First-principles data

Crystal, Functional, Remark, log10 of the compensating charge concentration in cm⁻³
"WS2, doped with 10^20 cm⁻³ Nb, grown at 900 °C with anion share 0.8", VASP (PBEsol with hybrid band edges), an upper limit, 12